Calculated properties

LDA predicts that Ga₃Ti₄ in P6/mmm has a density of states within about 0.2 eV of the Fermi level of 0.430 states/eV per atom.

rMS-RPBEl predicts that Sc2Cu2GeSn in P3m1 has a density of states within about 0.2 eV of the Fermi level of 0.192 states/eV per atom.

SCAN gives PtRh₃ in I4/mmm a density of states within about 0.2 eV of the Fermi level of 1.329 states/eV per atom and a mean Fermi velocity of 4.651 10⁵ m/s.

AM05 predicts that Ba2SrAu in P4/mmm has a density of states within about 0.2 eV of the Fermi level of 1.009 states/eV per atom and a mean Fermi velocity of 3.190 10⁵ m/s.